Calculated properties

At the r2SCAN+D3(BJ) level, NaLiH₈N₆C₆O₈ in P1, #1 (remark: doubtful: it includes the strain energy of another functional's geometry) shows an energy of mixing from NaH4N3C3O4 and LiH4N3C3O4 in the P-1 structure of 2.723 meV/atom.